Calculated properties

1. MeSH adsorbed on bare monoclinic HfO2(-111), coverage 0.76 per nm², intact: rev-vdW-DF2//r²SCAN+rVV10 (remark: not checked against measurements; at best metastable, as a reacted form is lower in r2SCAN+rVV10) adsorption energy (negative if bound) -0.99 eV
2. a-SiO2 surface at a coverage of 4.1 OH/nm², band of the Si-O stretch of OH bonded to Mo and Si (one mode per cell) at the reacting site before the step O-H* + O-MoCl4* → (O)2MoCl3* + HCl (earlier: MoCl5 binds at O-H and loses Cl as HCl), slab model with a cell area of 1.5 nm²: r²SCAN+rVV10 (remark: one small patch, and a learned potential made the glass) average length of the bonds undergoing the stretching vibration 1.666 Å, Cartesian interatomic force constant along the bond 19.4 eV/Å²
3. C-substituted AlAs (F-43m, 1.56% C occupancy on the Al site, 3.4×10²⁰ cm⁻³), neutral dopants on a regular lattice, r2SCAN cell of the dopant-free crystal, SOC off: TASK on r²SCAN geometries (remark: not checked against measurements; one dopant per cell can't show mixed charge states) free carriers per dopant in the host bands 0.00
4. zircon (ZrSiO4), interstitial phosphorus: r²SCAN (remark: the guest may have taken a host atom's site) Bader charge of the P atom in charge state +5 3.91 e
5. 6-layer MoS2 in the AbA–BcB–CaC–AbA–CaC–BcB stacking order (bottom to top), atomic planes listed from the bottom, A/B/C for anions and a/b/c for cations: optB86b-vdW (remark: not checked against measurements) electrostatic potential offset of layer 2 relative to layer 1 (averaged over each layer's atoms, layers labelled from the bottom) -50.2 mV, electrostatic potential offset of layer 3 relative to layer 2 (averaged over each layer's atoms, layers labelled from the bottom) -59.3 mV, electrostatic potential offset of layer 4 relative to layer 3 (averaged over each layer's atoms, layers labelled from the bottom) -57.8 mV, electrostatic potential offset of layer 5 relative to layer 4 (averaged over each layer's atoms, layers labelled from the bottom) 57.7 mV, electrostatic potential offset of layer 6 relative to layer 5 (averaged over each layer's atoms, layers labelled from the bottom) 50.2 mV
6. ZrCp(NMe2)3 adsorbed on fluorinated monoclinic ZrO2(-111), with 18.0 F per nm², molecularly adsorbed at 0.75 per nm²: r²SCAN+rVV10 (remark: the surface is metastable, as it has a lower form; a bond of the surface opens) shortest adsorbate–surface N–Zr distance 2.35 Å, largest change in zirconium-nitrogen bond length on adsorption 0.347 Å, largest change in zirconium-carbon bond length on adsorption -0.050 Å, largest change in carbon-nitrogen bond length on adsorption 0.041 Å
7. amorphous In-Ga oxide (In:Ga = 1:2), Ga atom (bonded to 5 O; 2.46 Å from the defect) at interstitial H (charge -1; as H on metal; nearest metals Ga at 1.7 Å, In at 2.1 Å, Ga at 2.5 Å, Ga at 3.1 Å and Ga at 3.4 Å): LAK on r²SCAN geometries (remark: such values missed their lab check; a learned potential made the glass; usually not the lowest form at this charge) ⁷¹Ga quadrupole coupling constant (C_Q) 22.7 MHz
8. amorphous 2:1:1 indium-gallium-zinc oxide, O atom (neighbours Zn at 1.92 Å (which has 4 O), In at 2.04 Å (5 O), In at 2.07 Å (6 O), Ga at 2.33 Å (5 O)), defect-free quenched configuration #6, spectral broadening 1 eV, measured ZnO peak used as the energy calibration standard: LAK with a full core hole on r²SCAN geometries (remark: such values missed their lab check; a learned potential made the glass) leading-edge position of the O K-edge XAS at σ_abs = 0.25 Mb 531.90 eV, O K-edge XAS centroid (528–548 eV) 538.82 eV, O K-edge XANES peak energy (peak 1 of 4) 533.7 eV, energy of the 2nd of 4 peaks in the O K-edge XANES 535.0 eV, O K-edge absorption peak energy (3rd of 4 peaks) 539.9 eV, O K-edge XAS peak position (4th of 4 peaks) 546.6 eV
9. amorphous 3:2:1 indium-gallium-zinc oxide, In atom (bonded to 6 O at 2.10 to 2.57 Å), pristine, quenched model 8: r²SCAN (remark: such values missed their lab check, which had only other elements; a learned potential made the glass) ¹¹⁵In C_Q 260 MHz, electric field gradient asymmetry parameter 0.07
10. ruthenium dioxide (RuO2) in P42/mnm, rutile structure, uniaxial tensile stress along [100]: r²SCAN (remark: run without spin, though a magnetic state lies lower at the highest stress; past the first instability in r2SCAN) strain energy at 17.5% tensile strain 144.8 meV/atom, strain energy at 20% tensile strain 193.6 meV/atom, strain energy at 22.5% tensile strain 248.3 meV/atom, strain energy at 25% tensile strain 307.3 meV/atom, strain energy at 27.5% tensile strain 368.6 meV/atom, strain energy at 30% tensile strain 430.1 meV/atom
11. amorphous 2:3:1 indium-gallium-zinc oxide, O atom (bonded to 2 In and 2 Ga; 2.74 Å from the defect) at an O vacancy (charge +2; the missing O was bonded to 1 In and 2 Ga; nearest metals Ga at 1.9 Å, Ga at 2.3 Å, In at 2.5 Å, In at 3.0 Å and Ga at 3.2 Å): r²SCAN (remark: not checked against measurements; a learned potential made the glass; without the cell's charged background, about 0.2 eV higher per unit of positive charge; with the core hole its sign may differ) O 1s binding energy shift without final-state effects, relative to the O average in the defect-free film 0.40 eV, initial-state contribution to the O 1s binding energy shift, referenced to the same atom with no defect present 0.32 eV
12. 2H-MoTe2 (P63/mmc) with Sn on 4.17% of the Mo sites (5.4×10²⁰ cm⁻³), bulk layered crystal, periodic array of neutral dopants, at the undoped r2SCAN+rVV10 lattice, no spin-orbit coupling: LAK on r²SCAN+rVV10 geometries (remark: not checked against measurements; the valence band edge is ill-defined) calculated average minority-spin in-gap impurity band energy relative to the VBM 0.42 eV, calculated minority-spin in-gap impurity band minimum (energy above the VBM) -0.03 eV, calculated in-gap impurity band (IB) upper edge for minority spin (VBM = 0) 0.54 eV, minority-spin (↓) in-gap IB filling 33 %, Sn contribution to the minority-spin impurity band in the band gap 2 %, percentage of the dopant-induced minority-spin band in the gap residing on the atoms next to tin 5 %
13. B4 zinc oxide, zinc-site cobalt, neutral defect with 3 unpaired electrons: HSE minimum principal value of the onsite force-constant tensor Φii of the cobalt atom 11.6 eV/Å², intermediate principal value of the onsite force-constant tensor Φii of the cobalt atom 12.3 eV/Å², on-site force constant of Co along the stiffest direction 12.3 eV/Å²
14. Mg diffusion along the coincidence interface of Cu(111) with bcc Ta(110), commensurate 14:10 supercell, rotated 10.2°, with Ta strained 3.1%/-2.7%: r²SCAN (remark: this method missed its lab check; an idealized interface) segregation energy relative to the most stable site in bulk Cu (negative = favourable) -0.16 eV
15. an O vacancy near the interface of amorphous Al2O3 on bixbyite In2O3(001), 0.0 Å into the amorphous Al2O3 from interface 2: TASK (remark: one site in one model; the defect moves or rebonds away from this site; includes a wider rearrangement of the stack; a lower structure may be missing; the same calculation in HSE06 missed its lab check) (+2/0) charge-transition level measured from the valence-band top of bixbyite In2O3 2.04 eV
16. amorphous Hf2Si2O5N2, reaction Hf-O + NH3 → Hf-NH2 + H-O of one molecule with one Hf-O bond, at one 2.24 Å bond picked for a low transition state, with the attacked Hf bonded to 6 O, and the leaving O to 1 Si and 2 Hf at angles of 98° and 142° to the bond: PBE0-D3(BJ) on r²SCAN+rVV10 geometries (remark: the same calculation in r2SCAN+rVV10 missed its lab check on reaction energies; a learned potential made the glass; other bonds change too; the search is unsure in glasses with a metal; includes a lasting rearrangement of the glass) reaction energy ΔE referenced to the isolated molecule and the bare glass, negative if favorable -0.48 eV
17. monoclinic gallium oxide, complex of gallium-site lithium and gallium-site tin, most stable geometry for each charge state: HSEsol (remark: not checked against measurements) V_rel (q = 0) 8.1 Å^3
18. zincblende gallium arsenide in F-43m, diffusion of interstitial manganese, path: the lowest for long-range travel, charge +1: r²SCAN (remark: a rival form or path lies close; this method missed its lab check) migration volume (positive if pressure raises the barrier) 2.3 Å^3, dE_m/dε for in-plane biaxial strain, (001) plane (ε > 0 in tension, min. over orientations) -18 meV/%, strain derivative of the migration barrier for biaxial strain in the (001) plane (tensile positive), maximum over orientations 0 meV/%, min. dE_m/dε over orientations (uniaxial stress ∥ [110], tensile ε > 0) -24 meV/%, maximum strain derivative of the migration barrier over orientations, uniaxial stress along [110] (tensile strain positive) 23 meV/%
19. 3C-SiC in F-43m, Cu on Si's site, charge -1, 2 unpaired electrons, no free-carrier scattering: PBEsol (partly with r²SCAN force constants) + T-matrix and Boltzmann transport (remark: the same calculation in r2SCAN missed its lab check on dopants that give free carriers; the defect's scattering is probably a little low; leaves out scattering by the defect's spin or reorientation; may not be converged in the phonon mesh; rough, as it's largely extrapolated to long waves; rough, as its electronic state depends on the k-points; sensitive to a small gap between the defect's levels) 300 K lattice thermal conductivity at a defect density of 1E21 cm-3 24.2 W/mK
20. GaAl7N8 in Cm, Bi on Al's site, an ordered alloy, on the 4b site with 4 N neighbours at a mean 1.89 Å: HSE most positive thermodynamically stable charge state 2 e, lowest thermodynamically stable charge state -2 e
21. aqueous ligand substitution [Co(C2H7NO)(H2O)4]³⁺ + C2H7NO → [Co(C2H7NO)2(H2O)2]³⁺ + 2 H2O, ligand, in any protonation state: ethanolamine: DLPNO-CCSD(T)/CBS//B3LYP-D4 plus ωB97M-V/SMD solvation with no outer waters (remark: the same calculation in ωB97M-V/SMD missed its lab check; the method's mean absolute error on like measurements is 9.5 log units) binding constant expressed as log10 K at 25 °C 16.7
22. wurtzite GaN in P63mc, Sr on Ga's site, charge 0, spin 1/2, about Cs symmetry, nucleus: N with 3 Ga at 1.96 to 1.98 Å and 1 Sr at 2.32 Å, with the most spin: HSE ¹⁴N isotropic hyperfine coupling constant 30.9 MHz, dipolar hyperfine coupling T of ¹⁴N (A∥ = A_iso + 2T) 37.3 MHz, CQ(¹⁴N) 3.87 MHz, asymmetry parameter η 0.04, Voronoi spin population of the atom 0.787 electrons, local s-channel spin population (PAW-sphere projection) 0.021 electrons
23. the gas-phase protolysis Ru(CH2CHCH2)2(cod) + HI → Ru(CH2CHCH2)(cod)I + CH3CHCH2, cod: 1,5-cyclooctadiene: transition-state theory with Eckart tunneling on r²SCAN-D4//ωB97X-D3(BJ) (remark: the same calculation in ωB97M-V missed its lab check on rates) log10 of the high-pressure-limit rate constant (cm³ molecule⁻¹ s⁻¹) at 100 °C -17.6, log10 of the high-pressure-limit rate constant (cm³ molecule⁻¹ s⁻¹) at 200 °C -16.8, log10 of the high-pressure-limit rate constant (cm³ molecule⁻¹ s⁻¹) at 300 °C -16.3, log10 of the high-pressure-limit rate constant (cm³ molecule⁻¹ s⁻¹) at 400 °C -15.9
24. isolated Ti adatom on Hf(0001): RPBE (remark: the same calculation in r2SCAN+rVV10 missed its lab check on metal adatoms; the slab's magnetism may be an artefact) energy of adsorption from the free atom (negative for stable adsorption) -3.756 eV
25. subsurface S_i in Ru(10-11), areal sulfur concentration 1.5 nm⁻², lowest-energy configuration with the atom 2.15–4.3 Å below the surface: r²SCAN+rVV10 on rescaled rev-vdW-DF2 geometries (remark: the same calculation in rev-vdW-DF2 missed its lab check on pure metals; a host atom moved far off its site) sulfur absorption energy from H2S gas with release of H2 gas (positive = endothermic) 2.59 eV, energy referenced to sulfur adsorbed on the surface 5.84 eV
26. amorphous ternary oxide containing indium and gallium in a mole ratio of 3 to 1, O atom (neighbours In at 2.09 Å (which has 5 O), In at 2.14 Å (6 O), In at 2.20 Å (6 O), In at 2.31 Å (6 O)), pristine, quenched model 8: HSE06 ΔSCF on r²SCAN geometries (remark: not checked against measurements; a learned potential made the glass) O 1s XPS binding energy shift vs. the mean over O atoms in the defect-free film 0.08 eV
27. H-passivated Ge(111) surface with one H bonded to each top-layer Ge, loss peak (mostly the Ge-H stretch of GeH bonded to three Ge) in the infrared difference spectrum (after less before, reacting groups only, field normal to the surface, 20 cm-1 line width) of the step Ge-H* + MoO2Cl2 → Ge-MoO2Cl* + HCl, slab model with a cell area of 1.2 nm²: r²SCAN+rVV10 (remark: not checked against measurements; the product may have lower forms) loss of infrared intensity per cell, expressed as that of a single line of equal height 130 km/mol
28. rhombohedral lanthanum aluminate, complex of aluminum-site hafnium and a missing oxygen atom, charge +1, atom: Al with 5 O at 1.90 to 1.91 Å, 1.9 Å from the defect: r²SCAN (remark: the vacancy's electrons may be shared out unevenly) Al Bader charge q (ground state) 2.19 e, Al Bader charge variation ΔQ with respect to the perfect lattice -0.33 e
29. β-Si3N4(0001) with surface group densities of 6.0 nm⁻² for NH2 and 6.0 nm⁻² for NH, etch step (*N)2(*NH)SiF + HF(g) + H2O(g) → (*N)2SiF2···*NH2 + H2O(g) (HF adding across the Si-N back bond (to *NH), with H2O as the proton's relay; biaxially strained by -4%), lateral cell size: 1.38 nm²: RPBE//r²SCAN+rVV10 (remark: not checked against measurements; other bonds change too) relative energy of the separated products (separated reactants = 0) 0.87 eV, reaction energy from separated reactants to adsorbed products 0.79 eV, desorption energy of the gas-phase product 0.07 eV
30. wurtzite aluminum nitride, aluminum-site arsenic, defect charge -1, spin moment 1 μB, 1×10²⁰ defects per cm³, phonon-electron scattering not included: PBEsol (partly with r²SCAN force constants) + T-matrix and Boltzmann transport (remark: the same calculation in r2SCAN missed its lab check on dopants that give free carriers; the defect's scattering is probably a little low; leaves out scattering by the defect's spin or reorientation; from a small supercell, whose images affect the defect strongly) 300 K lattice thermal conductivity k⊥c 93.3 W/mK, κL ∥ c at 300 K 94.6 W/mK
31. reaction SiH3CH3* → CH3* + SiH3* on Si-terminated tetragonal MoSi2(112) precovered with 12.1 O per nm², periodic surface cell of 1.24 square nanometres: harmonic transition-state theory on rev-vdW-DF2 (remark: this method missed its lab check on clean surfaces' barriers; the surface itself rearranges; the layer has a lower arrangement that the search missed; may include a further rebuilding of the surface; only an estimate, as no saddle converged) log10 of the forward rate constant in s⁻¹ at 200 °C -3.4, log10 of the forward rate constant in s⁻¹ at 300 °C -1.0, log10 of the forward rate constant in s⁻¹ at 400 °C 0.7
32. amorphous 4:1:1 indium-gallium-zinc oxide, Ga atom (neighbours O at 1.87, 1.90, 1.92 and 2.01 Å; H at 1.78 Å; nearest metal Ga at 3.13 Å; 1.78 Å from the defect) at an O vacancy with one H 4.2 Å away (charge -1; as H on metal; the missing O was bonded to 1 In and 2 Ga; the metals nearest to the vacant site are Zn at 1.7 Å, In at 1.8 Å, In at 2.3 Å, In at 2.4 Å and Ga at 3.5 Å): r²SCAN (remark: such values missed their lab check; a learned potential made the glass; metals trap two of the electrons, and in HSE06 such forms are almost never as stable as charge +1) ⁷¹Ga quadrupole coupling constant (C_Q) 9.1 MHz, electric field gradient asymmetry parameter 0.53